First-principles data

## hydroxylated (0001) slab of wurtzite ZnO (bridging OH: 5.6 nm⁻²), surface Zn atom (bonded to 4 O, and to F of the adsorbate; 1.0 Å below the adsorbate-free surface's top heavy atom) beside reacted NF3 (split into NO (with O from the slab, on O) and 3 × F (on Zn)), coverage = 0.92/nm2
r²SCAN+rVV10 results
remark: the slab has an unscreened polarization field; other products may be lower
shortest Zn–O bond length: 2.07 angstrom
d$_{max}$(Zn–O): 2.17 angstrom
Zn–F bond length to the adsorbate: 2.13 angstrom